Simulation summary

r2SCAN meta-GGA predicts that fcc Ir Σ11 (113)[1-10] symmetric tilt grain boundary containing Co solute (one impurity atom per 0.86 nm²) (remark: not checked against measurements; may not be fully relaxed) has a free-surface segregation energy from a substitutional site in bulk Ir (negative if bound) (solute at its most stable site on either fracture surface) of -0.36 eV.